First-principles data

Task: estimate the harmonic transition-state theory on rev-vdW-DF2 result for the surface reaction Ni(CH2CHCH2)2_ad → Ni(CH2CHCH2)(CH2CCH2)_ad + H_ad on Si-terminated NiSi2(111) in the presence of 7.8 coadsorbed Cl per nm² (1.15 nm² of surface per periodic cell) (remark: this method missed its lab check on clean surfaces' barriers; the surface itself rearranges; the layer rearranges into a higher form than its reference, and a lower one may exist; may be too fast, as any rise to the separated fragments isn't counted).
Answer: log10 of the reaction probability per collision from the gas (300 °C, if the layer doesn't block it) -20.9

Q: What does harmonic transition-state theory on RPBE//rev-vdW-DF2 give for the reaction Ni(tmeda)Cl2* → Ni(tmeda)Cl* + Cl* on Ni/Si-terminated NiSi(111) precovered with 3.9 I per nm² (1.54 nm² cell, tmeda: tetramethylethylenediamine) (remark: any barrier to entering the layer is left out; may be too fast, as any rise to the separated fragments isn't counted; may be bound too weakly, as this method favours another spin)?
A: The log10 of the reaction probability per collision from the gas (300 °C, if the layer doesn't block it) is -11.5.

Task: estimate the harmonic transition-state theory on r2SCAN+rVV10//rev-vdW-DF2 result for NH3* dissociation to NH2* and H* on the Mo(110) surface with 2.3 preadsorbed EtCp ligands per nm² (1.75 nm² of surface per periodic cell) (remark: the same calculation in rev-vdW-DF2 missed its lab check on clean surfaces' barriers; any barrier to entering the layer is left out).
Answer: log10 of the reaction probability per collision from the gas (300 °C, if the layer doesn't block it) -2.4

Q: What does harmonic transition-state theory on RPBE//rev-vdW-DF2 give for the reaction Rh(Me-amd)(CO)2* → Rh(CO)2* + Me-amd* on Rh(111) precovered with 10.2 O per nm² (1.57 nm² cell, Me-amd: N,N'-dimethylacetamidinate) (remark: DFT didn't follow the whole path; may be too fast, as any rise to the separated fragments isn't counted)?
A: The log10 of the reaction probability per collision from the gas (300 °C, if the layer doesn't block it) is -27.6.

Q: What does harmonic transition-state theory on RPBE//rev-vdW-DF2 give for the reaction HCOOH* → HCO* + OH* on Ru(0001) precovered with 1.9 (MeCp) per nm² (1.59 nm² cell) (remark: any barrier to entering the layer is left out)?
A: The log10 of the reaction probability per collision from the gas (300 °C, if the layer doesn't block it) is -8.7.

Task: estimate the harmonic transition-state theory on optB88-vdW//rev-vdW-DF2 result for the reaction Cu(hfac)(vtms)* → Cu(hfac)* + vtms* on Al-terminated θ-CuAl2(001) precovered with 13.7 H per nm² (1.83 nm² cell, hfac: hexafluoroacetylacetonate, vtms: vinyltrimethylsilane, SiC5H12) (remark: the same calculation in rev-vdW-DF2 missed its lab check on clean surfaces' barriers; the barrier may be far too high, as the path may not begin at the reactant's lowest pose; the saddle has no imaginary mode on a rigid slab; the surface itself rearranges; the layer rearranges into a higher form than its reference, and a lower one may exist; may include a further rebuilding of the surface; may be too fast, as any rise to the separated fragments isn't counted; further bonds break past the saddle).
Answer: log10 of the reaction probability per collision from the gas (300 °C, if the layer doesn't block it) 0.0

Q: What does harmonic transition-state theory on optB88-vdW//rev-vdW-DF2 give for Al(CH3)2Cl* → Al(CH3)2* + Cl* on I-precovered Al/Sc-terminated Al3Sc(111) (5.2 I/nm²) (1.16 nm² of surface per periodic cell) (remark: the same calculation in rev-vdW-DF2 missed its lab check on clean surfaces' barriers; the saddle has no imaginary mode on a rigid slab; any barrier to entering the layer is left out; may be too fast, as any rise to the separated fragments isn't counted)?
A: The log10 of the reaction probability per collision from the gas (300 °C, if the layer doesn't block it) is -0.6.

Task: estimate the harmonic transition-state theory on RPBE//rev-vdW-DF2 result for the reaction Ti(CH3CH(CH3)O)4* → Ti(CH3CH(CH3)O)3* + CH3CH(CH3)O* on Si-terminated C54-TiSi2(111) precovered with 2.8 CH3CH(CH3)O per nm² (1.82 nm² of surface per periodic cell) (remark: the surface itself rearranges; the search may have missed a lower arrangement of the layer; may be too fast, as any rise to the separated fragments isn't counted).
Answer: log10 of the reaction probability per collision from the gas (300 °C, if the layer doesn't block it) -46.0

Task: estimate the harmonic transition-state theory on RPBE//rev-vdW-DF2 result for the elementary step Ir(CH2CHCH2)3* → Ir(CH2CHCH2)2(CH2CHCH)* + H* on CO-covered Ir(111) with 5.6 preadsorbed CO per nm² (1.61 nm² of surface per periodic cell) (remark: the barrier may be too high, as the path starts above the reactants' lowest state; any barrier to entering the layer is left out; may be too fast, as any rise to the separated fragments isn't counted).
Answer: log10 of the reaction probability per collision from the gas (300 °C, if the layer doesn't block it) -19.0

Task: estimate the harmonic transition-state theory on RPBE//rev-vdW-DF2 result for the reaction MoO2Br2* → MoOBr2* + O* on Si-terminated tetragonal MoSi2(112) precovered with 16.9 Si per nm² (1.24 nm² cell) (remark: the layer has a lower arrangement that the search missed; the barrier may be too high, as the path starts above the reactants' lowest state; the surface itself rearranges; counts from the reactant's rearranged layer; the top may be too high, as its layer is in a higher form than the reactant's; may be too fast, as any rise to the separated fragments isn't counted).
Answer: log10 of the reaction probability per collision from the gas (300 °C) -1.9

Task: estimate the harmonic transition-state theory on optB88-vdW//rev-vdW-DF2 result for Cl loss from adsorbed NiCl2 to give NiCl* and Cl* on the Al/Ni termination of NiAl(110) after preadsorption of 3.2 CH3CH(CH2)CH3/nm² (0.94 nm² of surface per periodic cell) (remark: the same calculation in rev-vdW-DF2 missed its lab check on clean surfaces' barriers; any barrier to entering the layer is left out).
Answer: log10 of the reaction probability per collision from the gas (300 °C, if the layer doesn't block it) 0.0

Task: estimate the harmonic transition-state theory on optB88-vdW//rev-vdW-DF2 result for F elimination from adsorbed RuF5 to adsorbed RuF4 on Al-terminated RuAl(100) already carrying 11.2 F/nm² (1.07 nm² of surface per periodic cell) (remark: the same calculation in rev-vdW-DF2 missed its lab check on clean surfaces' barriers; the surface itself rearranges; the layer rearranges into a higher form than its reference, and a lower one may exist; any barrier to entering the layer is left out).
Answer: log10 of the reaction probability per collision from the gas (300 °C, if the layer doesn't block it) 0.0

Task: estimate the harmonic transition-state theory on RPBE//rev-vdW-DF2 result for the reaction SiH2Cl2* → SiHCl2* + H* on Si-terminated tetragonal WSi2(112) precovered with 12.9 O per nm² (1.24 nm² cell) (remark: the barrier may be too high, as the path starts above the reactants' lowest state; the surface itself rearranges; the layer rearranges into a higher form than its reference, and a lower one may exist; may include a further rebuilding of the surface).
Answer: log10 of the reaction probability per collision from the gas (300 °C, if the layer doesn't block it) -25.5

Task: estimate the harmonic transition-state theory on r2SCAN+rVV10//rev-vdW-DF2 result for Si2H6* → 2 SiH3* on F-precovered, Si-terminated TaSi2(10-12) (15.7 F nm⁻²) (1.53 nm² of surface per periodic cell) (remark: the same calculation in rev-vdW-DF2 missed its lab check on clean surfaces' barriers; the layer has a lower arrangement that the search missed; the barrier may be too high, as the path starts above the reactants' lowest state; the surface itself rearranges; counts from the reactant's rearranged layer; the top may be too high, as its layer is in a higher form than the reactant's; the search may have missed a lower arrangement of the layer; may include a further rebuilding of the surface; a lower path, on which other bonds change too, may exist).
Answer: log10 of the reaction probability per collision from the gas (300 °C, if the layer doesn't block it) -16.1

Q: What does harmonic transition-state theory on r2SCAN+rVV10//rev-vdW-DF2 give for the surface reaction AlH(CH3)2_ad → Al(CH3)2_ad + H_ad on Al-terminated Al3Ta(110) in the presence of 5.7 coadsorbed I per nm² (1.4 nm² of surface per periodic cell) (remark: the same calculation in rev-vdW-DF2 missed its lab check on clean surfaces' barriers; any barrier to entering the layer is left out)?
A: The log10 of the reaction probability per collision from the gas (300 °C, if the layer doesn't block it) is 0.0.